DFT results

Task: estimate the rigid-ion Morse (force field) result for monoclinic Mg4SnSiO8 (P2/m).
Answer: bulk modulus B 157 GPa

Task: estimate the PET-OMAD-S (machine-learned potential) result for Al5P3As2 (I-4m2).
Answer: elastic stiffness c44 52.10 GPa, Poisson's ratio from the Hill-averaged bulk and shear moduli 0.279, calculated Vickers hardness (empirical relation) 6.019 GPa, longitudinal wave velocity of the polycrystalline aggregate 6.658 km s⁻¹, vt (polycrystal) 3.688 km s⁻¹ and θD from elastic constants 440.6 K